At the r2SCAN level, CaBi4O9 (Cmc2_1) shows a modulus of rigidity (G) of 54 GPa and an E of 128 GPa. At the r2SCAN level, Fe4Ta2O9 (P-1) shows a modulus of rigidity (G) of 51 GPa and an E of 139 GPa. At the r2SCAN level, Pd2Pt (P-3m1) shows a modulus of rigidity (G) of 59 GPa and an E of 163 GPa. At the r2SCAN+rVV10 level, La5Pt2O12 (C2/m) shows a modulus of rigidity (G) of 53 GPa and an E of 141 GPa. According to r2SCAN+rVV10, kotulskite (palladium monotelluride) (P6_3/mmc) has a modulus of rigidity (G) of 21 GPa and an E of 60 GPa. At the r2SCAN level, MnCo3B4 (P21/m) shows a modulus of rigidity (G) of 157 GPa and an E of 398 GPa. According to r2SCAN, Gd8Lu7RhO24 (P-1) has a modulus of rigidity (G) of 73 GPa and an E of 191 GPa. At the r2SCAN level, Sc16Co24Ir7As (C2/m) shows a modulus of rigidity (G) of 58 GPa and an E of 155 GPa. At the r2SCAN level, RbAg3Cd2 (P6/mmm) shows a modulus of rigidity (G) of 18 GPa and an E of 48 GPa. At the r2SCAN level, Pt3Cd2Ga (R-3m) shows a modulus of rigidity (G) of 58 GPa and an E of 155 GPa. According to r2SCAN, FePt15Se16 (Fmm2) has a modulus of rigidity (G) of 24 GPa and an E of 66 GPa. According to r2SCAN, Cu2InGaS4 (I-42m) has a modulus of rigidity (G) of 32 GPa and an E of 86 GPa. At the r2SCAN level, NdPt2AlSi (P4/nmm) shows a modulus of rigidity (G) of 41 GPa and an E of 112 GPa. According to r2SCAN+rVV10, titanium trisulfide (TiS3) (P2_1/m) has a modulus of rigidity (G) of 27 GPa and an E of 68 GPa. According to r2SCAN+rVV10, Ca2Pd2Sn (C2/c) has a modulus of rigidity (G) of 26 GPa and an E of 69 GPa. At the r2SCAN+rVV10 level, CuAl31Bi16P16 (C2) shows a modulus of rigidity (G) of 34 GPa and an E of 87 GPa.